DFT results

## He + Mn system (two neutral atoms in free space), lowest electronic state found, relative to the separate atoms
scalar-relativistic Hartree-Fock results
remark: not checked against measurements
interaction energy (1.2 Å apart): 7.060 eV
interaction energy (1.3 Å apart): 4.976 eV
interaction energy (1.4 Å apart): 3.618 eV
interaction energy (1.5 Å apart): 2.717 eV
interaction energy (1.6 Å apart): 2.103 eV
interaction energy (1.8 Å apart): 1.350 eV

## C + Cu system (two neutral atoms in free space), lowest electronic state found, relative to the separate atoms
scalar-relativistic PBE0 results
remark: not checked against measurements
interaction energy (0.125 Å apart): 8460.9 eV
interaction energy (0.15 Å apart): 6127.3 eV
interaction energy (0.2 Å apart): 3474.6 eV
interaction energy (0.25 Å apart): 2137.6 eV
interaction energy (0.3 Å apart): 1409.3 eV
interaction energy (0.35 Å apart): 980.6 eV

## Sc + Xe system (two neutral atoms in free space), lowest electronic state found, relative to the separate atoms
scalar-relativistic ωB97M-V results
remark: not checked against measurements
interaction energy (0.25 Å apart): 11463.6 eV
interaction energy (0.3 Å apart): 7388.6 eV
interaction energy (0.35 Å apart): 4995.0 eV
interaction energy (0.4 Å apart): 3519.7 eV
interaction energy (0.45 Å apart): 2566.6 eV
interaction energy (0.5 Å apart): 1910.8 eV

## F + Si system (two neutral atoms in free space), lowest electronic state found, relative to the separate atoms
scalar-relativistic LDA results
remark: not checked against measurements
interaction energy (0.1 Å apart): 9471.8 eV
interaction energy (0.125 Å apart): 6649.5 eV
interaction energy (0.15 Å apart): 4916.2 eV
interaction energy (0.2 Å apart): 2953.6 eV
interaction energy (0.25 Å apart): 1887.4 eV
interaction energy (0.3 Å apart): 1249.3 eV

## Sr + Tl system (two neutral atoms in free space), lowest electronic state found, relative to the separate atoms
scalar-relativistic PBE0 results
remark: not checked against measurements
interaction energy (0.8 Å apart): 702.4 eV
interaction energy (0.9 Å apart): 433.5 eV
interaction energy (1 Å apart): 274.4 eV

## Sr + Y system (two neutral atoms in free space), lowest electronic state found, relative to the separate atoms
scalar-relativistic MP2 results
remark: not checked against measurements
interaction energy (1 Å apart): 208.0 eV
interaction energy (1.1 Å apart): 141.3 eV
interaction energy (1.2 Å apart): 96.85 eV
interaction energy (1.3 Å apart): 66.75 eV
interaction energy (1.4 Å apart): 46.47 eV
interaction energy (1.5 Å apart): 32.55 eV

## N + Bi system (two neutral atoms in free space), lowest electronic state found, relative to the separate atoms
scalar-relativistic r2SCAN results
remark: not checked against measurements
interaction energy (0.5 Å apart): 952.1 eV
interaction energy (0.6 Å apart): 538.2 eV
interaction energy (0.7 Å apart): 317.1 eV

## H + Ag system (two neutral atoms in free space), lowest electronic state found, relative to the separate atoms
scalar-relativistic LDA results
remark: not checked against measurements
interaction energy (0.05 Å apart): 8839.0 eV
interaction energy (0.07 Å apart): 5520.6 eV
interaction energy (0.1 Å apart): 3212.5 eV
interaction energy (0.125 Å apart): 2218.7 eV
interaction energy (0.15 Å apart): 1609.7 eV
interaction energy (0.2 Å apart): 947.1 eV